formula & symmetry & case & theory & remark & result \\
\hline
the gas-phase ion-pair formation e⁻ + Ru(allyl)2(CO) → Ru(allyl)(CO)⁺ + allyl⁻ + e⁻ & - & - & PBE0-D3(BJ)//ωB97X-D3(BJ) & not checked against measurements & minimum energy thermochemically required for the reaction at 0 K 9.40 eV \\
reactant complex of the gas-phase abstraction Ir(MeCp)(cod) + H → Ir(cyclo[CH2CH2CHCHCH2CHCHCH])(MeCp) + H2 & - & doublet; cod: 1,5-cyclooctadiene & ωB97X-D3(BJ) & - & S$_{rel}$ (298 K, 1 bar, separated reactants as zero) -61.6 J/(mol K); total Hirshfeld charge of the reactant 1 fragment -0.02 e; spin density summed over the first reactant's atoms 0.02 \\
HfO$_{2}$(-111) (monoclinic, hydroxylated, terminal OH 2.3/nm², bridging OH 2.3/nm²) & - & band of the torsion of OH bonded to Hf (3 modes per cell), 1.3 nm² cell & rev-vdW-DF2 & such values missed their lab check in r2SCAN+rVV10 & intensity-weighted centroid of the harmonic frequencies 531 cm-1 \\
La-doped tetragonal (P42/nmc) Hf$_{0.75}$Zr$_{0.25}$O$_{2}$ with La on 12.5% of cation sites and compensating vacancies on 3.12% of O sites & - & stress-free, one quasi-random Hf21Zr7La4O62 cell & r2SCAN+rVV10 & the tetragonal cell is distorted, and is tetragonal only on average; nearer to cubic than to tetragonal & density ρ 8.976 g cm⁻³; effective phonon frequency of the polar modes 243 cm-1 \\
one W adatom on strained Ru(0001) (ε$_{xx}$ = ε$_{yy}$ = +3%) & - & - & transition-state theory on RPBE with r2SCAN+rVV10's prefactor & not checked against measurements & jump rate per path along the easiest diffusion direction at 25 °C 690 s⁻¹; jump rate per path along the easiest diffusion direction at 100 °C 57000 s⁻¹; jump rate per path along the easiest diffusion direction at 250 °C 8.6e+06 s⁻¹; jump rate per path along the easiest diffusion direction at 400 °C 1.4e+08 s⁻¹ \\
GeSi$_{3}$ & P-4m2, tetragonal & aluminum interstitial (Al$_{i}$), an ordered alloy, in the growth that favours it most, with chemical potentials relative to the elements of 0 eV for Al & r2SCAN with HSE06 band edges & a lower state may be missing; the defect may not keep this charge in a larger cell; an unsure finite-size correction; not checked against measurements & E$_{form}$ at the VBM (q = +3) 3.16 eV \\
amorphous SiO$_{2}$ film surface with an areal OH density of 4.1/nm² & - & tetrakis(dimethylamido)zirconium adsorbed on a full inhibitor layer of (dimethylamino)trimethylsilane (bound by SiMe3(NMe2) + H* → SiC3H9* + C2H7N; 2.8 per nm²), 1.45 nm² cell, gas at 10 Pa & transition-state theory on r2SCAN+rVV10 & not checked against measurements; one patch of a glass that a learned potential made; the slab has a lower form; with estimated vibrations & base-10 logarithm of the equilibrium fractional coverage of the intact adsorbate at 250 °C, without reactions -8.8 \\
AlHCl(ads) → AlCl(ads) + H(ads) on the Cu(111) surface & - & - & RPBE//rev-vdW-DF2 & this method puts whole depositions too far uphill & reaction energy E$_{rxn}$, non-interacting separate adsorbates -0.27 eV \\
polar orthorhombic (Pca21) HfO2 with La on 12.5% of the cation sites and F on 6.25% of the anion sites & - & stress-free, one quasi-random Hf28La4O60F4 cell & PBEsol & not checked against measurements & unit-cell edge length a 5.296 angstrom; b-axis lattice parameter 5.095 angstrom; c lattice parameter 5.151 angstrom \\
amorphous Al$_{2}$O$_{3}$ with no terminating surface groups & - & reaction Hf(NMe2)4 → Hf(NMe2)3* + NMe2* (Hf(NMe2)4 = tetrakis(dimethylamido)hafnium) at a full inhibitor layer of (dimethylamino)trimethylsilane (bound by SiMe3(NMe2) → SiC4H12N* + CH3*; 0.9 per nm²), 1.11 nm² cell & r2SCAN+rVV10 & not checked against measurements; one patch of a glass that a learned potential made & ΔE$_{rxn}$ (separated reactants → adsorbed products) -0.73 eV \\
(0001) face of beta-Si$_{3}$N$_{4}$ bearing 6.0 NH$_{2}$ and 6.0 NH species per square nanometre & - & surface N atom (bonded to 2 Si, and to In of the adsorbate; 1.4 Å below the adsorbate-free surface's top heavy atom) beside the adsorbed product of the step N-H* + InMe3 → N-InMe2* + CH4, coverage 0.67 per nm² & r2SCAN+rVV10 & the product may have lower forms & bond length d(N-Si) 1.69 angstrom; surface–adsorbate N–In bond length 2.17 angstrom \\
CH$_{3}$C(CH$_{3}$)NH(ads) → CH$_{3}$C(CH$_{3}$)N(ads) + H(ads) on the W(110) surface & - & - & optB88-vdW//rev-vdW-DF2 & the same calculation in rev-vdW-DF2 missed its lab check & E$_{a}$ from the adsorbed reactant 0.67 eV; transition-state energy relative to the gas-phase reactant -1.57 eV \\
boron nitride (BN) & F-43m, cubic & O_N at the (111) intrinsic stacking fault, charge +1 & HSE06 on r2SCAN geometries & not checked against measurements & dopant segregation energy at the site closest to the fault plane, taken from the side of the polar fault with the lower dopant energy, negative values meaning segregation is favored 0.028 eV; dopant segregation energy at the most favorable site near the fault, taken from the side of the polar fault with the lower dopant energy, negative values meaning segregation is favored -0.026 eV \\
the gas-phase dissociative electron attachment e⁻ + Mo(CO)4(PH3) → Mo(CO)3(PH3)⁻ + CO & - & - & PBE0-D3(BJ)//ωB97X-D3(BJ) & not checked against measurements & minimum energy thermochemically required for the reaction at 0 K 0.51 eV \\
amorphous InGaZnO$_{4}$ with a low mass density of 4.75 g cm⁻³ & - & O atom (bonded to 1 In, 1 Ga and 2 Zn; 3.30 Å from the defect) at an O vacancy (charge 0; the missing O was bonded to 1 In, 2 Ga and 1 Zn; nearest metals Ga at 1.6 Å, In at 2.1 Å, Ga at 2.2 Å, Zn at 2.5 Å and Ga at 2.9 Å) & r2SCAN & not checked against measurements; a learned potential made the glass; with the core hole its sign may differ & initial-state O 1s binding energy relative to the average for oxygen in the defect-free film 0.48 eV; O 1s BE shift (initial state only, same atom, defective minus pristine) -0.01 eV \\
aluminum nitride (AlN) & P6$_{3}$mc, hexagonal & wurtzite structure, in shear on (11-20) along [0001], other stresses relaxed & r2SCAN & - & change in volume when sheared to 21% strain -0.7 %; change in volume when sheared to 24.5% strain -1.1 % \\
gas-phase ion-pair formation e⁻ + GeCl2(py) → GeCl(py)⁺ + Cl⁻ + e⁻ & - & py: pyridine & r2SCAN-D4//ωB97X-D3(BJ) & not checked against measurements & minimum energy thermochemically required for the reaction at 0 K 6.40 eV \\
diamond cubic Si & Fd-3m & Pt on Si's site, net spin 0 μB at charge +2 and 1 μB at charge +1 & HISS & from an extrapolated curve; such barriers missed their lab check, and real ones can be far lower & classical electron capture barrier at charge +2 from the configuration coordinate diagram 2.28 eV \\
hydrolytic Si–N scission by liquid H2O in a Si(NHSiH$_{3}$)$_{2}$(NH$_{2}$)-NHSiH$_{3}$ cluster representing silicon nitride & - & 3 further explicit waters, in pure water, associative path & B3LYP-D4/C-PCM & this method missed its lab check; ωB97M-V's Si-N barriers are far below those from measured etch rates & Gibbs free energy rise ΔG (25 °C, between the two barrier-defining points of ωB97M-V) 85.7 kJ/mol \\
bare TiN(100) & - & reaction BuCHCH2 → C6H11* + H* (by C-H scission, with the H going to the surface's N; BuCHCH2 = 1-hexene), 1.16 nm² cell, gas at 10 Pa & transition-state theory on optB88-vdW//r2SCAN+rVV10 & r2SCAN+rVV10 missed its lab check on sticking probabilities; crowded by its periodic images; with estimated vibrations & log k (base 10, k in s⁻¹) for the surface reaction from the adsorbed state at 250 °C 2.7 \\
surface dissociation step CH$_{3}$CH$_{2}$CH$_{2}$CH$_{3}$* + * → CH$_{3}$CH$_{2}$CH$_{2}$CH$_{2}$* + H* on Al/Ni-terminated NiAl(110) & - & - & RPBE//rev-vdW-DF2 & - & transition-state energy relative to the gas-phase reactant 1.86 eV \\
intermetallic Al$_{5}$Mo & R-3c, rhombohedral & exchange of a host Al atom with a neighboring Al vacancy, 2.79 Å jump with fractional vector -0.66, -0.34, 0, from the 18e Al site to an equivalent one & PBEsol & not checked against measurements & migration energy E$_{m}$ 0.46 eV \\
Cu diffusion along the fcc Al Σ3[1-10](111) STGB & - & - & RPBE & the same calculation in r2SCAN missed its lab check & segregation energy, E$_{seg}$, with respect to the most stable bulk site in Al (negative for attraction) 0.01 eV \\
Zr$_{5}$CuSb$_{3}$ (zirconium copper antimonide) & P6$_{3}$/mcm, hexagonal & r2SCAN structure & r2SCAN with spin–orbit coupling & - & ballistic conductance per unit area across the (0001) plane 0.464 ×10¹⁵ S/m²; ballistic conductance per unit area across the (10-10) plane 0.206 ×10¹⁵ S/m²; ballistic conductance per unit area across the (11-20) plane 0.211 ×10¹⁵ S/m²; ballistic conductance per unit area across the (10-11) plane 0.395 ×10¹⁵ S/m² \\
gaseous EtCOOH⁺ & - & doublet, cation of: propionic acid & ωB97X-D3(BJ) & - & Hirshfeld charge of the CH$_{3}$ group 0.18 e; Hirshfeld charge of the CH$_{2}$ group 0.20 e; stockholder (Hirshfeld) charge on the C atom that carries no H 0.30 e; Hirshfeld charge of the OH group 0.24 e; stockholder (Hirshfeld) charge on the O atom that carries no H 0.09 e; Hirshfeld spin population on the CH$_{3}$ group 0.04 \\
bare cubic TaN(100), distorted & - & surface Ta atom (bonded to 5 N, and to C of the adsorbate; 0.6 Å below the adsorbate-free surface's top heavy atom; one of 2 alike) beside intact adsorbed hexafluoroacetylacetone (enol), coverage 0.65 per nm² & r2SCAN+rVV10 & the thin slab distorts; the surface is metastable, as it has a lower form & smallest bonded Ta–N distance 2.21 angstrom; longest Ta–N bond 2.31 angstrom; surface–adsorbate Ta–C bond length 2.34 angstrom \\
O interstitial at the Σ5 (310)/[001] symmetric tilt GB in NiSi$_{2}$ (fluorite structure) & - & one solute atom per 0.92 nm² & RPBE & not checked against measurements & segregation energy at the most stable site, relative to an interstitial site in bulk NiSi$_{2}$ (negative = favourable) -1.55 eV \\
initially clean bixbyite In$_{2}$O$_{3}$(111) with 6.8 O atoms per nm² each replaced by 2 Br & - & 1.78 nm² cell & r2SCAN+rVV10 & a rebuilt layer, which a real surface needn't reach & average Bader charge, before surface modification, on surface In atoms that receive 1 added Br 1.93 e; ⟨q$_{Bader}$⟩ after modification, surface In coordinated by 1 added Br 1.88 e; ⟨d(In–O)⟩ of the intact back bonds before modification for surface In bonded to 1 of the added Br atoms 2.187 angstrom; post-modification average In–O back-bond distance (unbroken bonds) at surface In sites with 1 added Br 2.160 angstrom \\
gas-phase reaction Zr(iBu)4 → Zr(iBu)3 + iBu & - & - & r2SCAN-D4//PBE0-D3(BJ) & not checked against measurements & ΔH$_{diss}$(298 K) of the bond 277.9 kJ/mol \\
4H-SiC(000-1) surface covered with H atoms & - & neutral Sn atom on Si's site, 0.98 nm² cell & RPBE//r2SCAN+rVV10 & r2SCAN+rVV10 missed its lab check & segregation energy from the sixth atomic layer to the second atomic layer (negative if favourable) -0.16 eV; segregation energy from the sixth atomic layer to the fourth atomic layer (negative if favourable) 0.00 eV \\
ThCr2Si2-type BaRu2As2 & I4/mmm & r2SCAN structure & r2SCAN with spin–orbit coupling & - & ballistic conductance per unit area across the (001) plane 0.203 ×10¹⁵ S/m²; ballistic conductance per unit area across the (100) plane 0.309 ×10¹⁵ S/m²; ballistic conductance per unit area across the (110) plane 0.300 ×10¹⁵ S/m²; ballistic conductance per unit area across the (101) plane 0.304 ×10¹⁵ S/m²; ballistic conductance per unit area across the (111) plane 0.295 ×10¹⁵ S/m² \\
O$_{2}$ as a molecular interstitial in an amorphous oxide with cation composition In:Ga = 2:1 & - & at a site beside a void where it rests at charge 0 as a triplet O2 molecule, with O bonded to no metal, and O bonded to no metal, Fermi level at the conduction band minimum, against O2 gas & HSE06 & a learned potential made the glass; not checked against measurements, and a related check on crystals missed; without dispersion; one site in one model & formation energy in charge state 0 1.02 eV; formation energy in charge state -1 0.60 eV; formation energy in charge state -2 0.92 eV \\